{"compound": "orthorhombic AlGa", "space_group": "Cmcm, No. 63", "method": "r2SCAN meta-GGA", "net spin moment [μB/atom]": 0.0}
{"compound": "monoclinic Li2Mo3Ni2O12", "space_group": "C2/c, No. 15", "method": "r²SCAN+U", "net spin moment [μB/atom]": 0.0}
{"compound": "CsSc16Hf12B6S24", "space_group": "P-6m2", "method": "r²SCAN+rVV10", "net spin moment [μB/atom]": 0.0}
{"compound": "trigonal AcHf2N3", "space_group": "P-3m1, No. 164", "method": "r2SCAN meta-GGA", "net spin moment [μB/atom]": 0.0}
{"compound": "hexagonal Be2S3Zn", "space_group": "P6_1, No. 169", "method": "r2SCAN meta-GGA", "net spin moment [μB/atom]": 0.0}
{"compound": "cubic MgPt6V", "space_group": "Fm-3m, No. 225", "method": "r2SCAN meta-GGA", "net spin moment [μB/atom]": 0.1}
{"compound": "trigonal O9Pr4Sr3", "space_group": "P-3m1, No. 164", "method": "r2SCAN meta-GGA", "remark": "4f moments left out", "net spin moment [μB/atom]": 0.0}
{"compound": "orthorhombic perovskite bismuth indate", "space_group": "Pna2_1, No. 33", "method": "r2SCAN meta-GGA", "net spin moment [μB/atom]": 0.0}